First-principles data

Calculations on a sheet of MnRhCl6 [C2] (1 layer) with MS-PBEl yield a magnetic moment per atom of 0.5 μ_B/atom.

With r2SCAN+rVV10, we obtain for cadmium on the sodium site in tetragonal CsNa₂S₄Ta [I4̄2m] (1 in every 8 substituted) a calculated width of the largest electronic gap close to EF of 2.243 eV and a calculated ε(lowest unoccupied) − ε(highest occupied) of 0.078 eV.

Calculations on neutral calcium on the scandium site in tetragonal CaIn₉Sc₂ [P4/mmm] (24-atom simulation cell, with respect to the elemental phases) with GGA-PBEsol yield an E_f of 0.1 eV.

With r²SCAN, we obtain for Au4Ag2Li3 [C2/m] a length of lattice vector a of 12.06 angstrom, a lattice parameter b of 4.000 angstrom, a c-axis lattice parameter of 6.401 angstrom, a density ρ of 11.61 g/cm³, an average nearest-neighbor distance of 2.781 angstrom and a conventional unit-cell parameter β of 108.4 °.

With optB86b-vdW, we obtain for silver on the indium site in tetragonal InMg₅Pd [P4/mmm] (1 in every 4 substituted) (remark: doubtful: it includes the strain energy of another functional's geometry) an energy of substitution of 0.2 eV.

Calculations on orthorhombic Ir₂Sb₂TaY(010) surface [Pmn2₁] (9.0 Å thick layer) with GGA-PBEsol yield a γ_surf of 1.4 J/m².

Calculations on HfPt8 [I4/mmm] with r²SCAN yield an electronic density of states near the Fermi level (within about 0.4 eV) of 0.819 states/eV per atom.

With GGA-PBEsol, we obtain for the (11-20) surface of MgCrF6 [P312] (7.2 Å film) a magnetic moment per atom of 0.2 μ_B/atom.